Simulation summary

Compound  Case  Method  Remark  Preferred charge state in the p-type limit (Fermi level at the GaN VBM) [e]  Stable charge state at the CBM of GaN [e]
nitrogen vacancy near the interface of (1-100)-oriented GaN with Si3N4  3.4 Å inside the GaN layer from interface no. 2, 4-fold Ga coordination  HSE  one site in one model; shallow levels aren't counted  1  -1
oxygen vacancy with an added nitrogen atom near the interface of Al2SiO5 deposited on GaN(0001)  Al2SiO5/GaN interface #1 (Ga-polar, (0001)), 0.8 Å on the amorphous Al2SiO5 side  r²SCAN  one site in one model; shallow levels aren't counted  2  -1
F at the N site near the GaN(0001) interface with Al2O3 on top  d = 6.2 Å into GaN, interface 1: Ga-polar GaN(0001)/Al2O3  r²SCAN  one site in one model; shallow levels aren't counted  2  0.00
Ga dangling bond (backed by three N) with Si in place of the Ga near the interface of HfO2 on GaN(0001)  d = 0.7 Å into GaN, interface 1: Ga-polar GaN(0001)/HfO2  HSE  one site in one model; shallow levels aren't counted  2  0.00